Calculated properties

Sb<sub>4</sub>P<sub>6</sub>Se<sub>18</sub> (space group P2<sub>1</sub>/c, monoclinic) by r2SCAN+rVV10 → density-of-states mass m<sub>d</sub>* for holes 2.6 m0, effective DOS N<sub>v</sub> (T = 300 K) 1e+20 per cm³, energy separation between the two highest valence bands 0.00 eV